When Nb on Hf's site next to a vacancy of O in monoclinic HfO2 [P21/c] (charge 0, spin 1/2, on the O site with 4 Hf at a mean 2.20 Å, about C1 symmetry, nucleus: Hf with 6 O at 2.02 to 2.26 Å, 3.33 Å from the atom with the most spin) is calculated with PBEsol on HSE06 geometries, the net spin on the atom (in its Voronoi cell) is 0.014 electrons.
We ran PBEsol on HSE06 geometries on a pair made of a S substitutional and a Pt substitutional (SSi–PtSi) in diamond cubic Si (charge 0, spin 1, about C3v symmetry, nucleus: Si with 4 Si at 2.36 Å, 3.8 Å from the atom with the most spin, mean of 6 alike) (remark: the ground state is unsure; a mean over unlike nuclei or directions; not a gapped ground state in this method; sensitive to the k-mesh) and found that its net spin on the atom (in its Voronoi cell) is 0.031 electrons.
We ran HSE on a pair made of a P vacancy and substitutional N on the P site (VP–NP) in zinc-blende GaP [F4̄3m, no. 216] (charge 0, spin 1/2, about C1 symmetry, nucleus: Ga with 1 N at 2.06 Å and 2 P at 2.44 to 2.45 Å, with the most spin) (remark: this charge is never the stable one) and found that its net spin on the atom (in its Voronoi cell) is 0.410 electrons, its net s spin on the atom (in its PAW sphere) is 0.147 electrons, its net p spin on the atom (in its PAW sphere) is 0.158 electrons and its net d spin on the atom (in its PAW sphere) is 0.006 electrons.
We ran PBEsol on HSE06 geometries on Cr on Si's site in 3C-SiC [F-43m] (3C polytype, charge 0, spin 1, about Td symmetry, nucleus: Si with 4 C at 1.88 to 1.89 Å, 3.09 Å from the atom with the most spin, mean of 12 alike) and found that its net spin on the atom (in its Voronoi cell) is 0.011 electrons.